Ni6SiB2 (space group Immm) by r²SCAN -> average Ni Bader charge -0.01 e, average Si Bader charge 0.54 e, average B Bader charge -0.25 e
CoPt2 (space group I4/mmm) by r²SCAN -> average Co Bader charge 0.65 e, average Pt Bader charge -0.33 e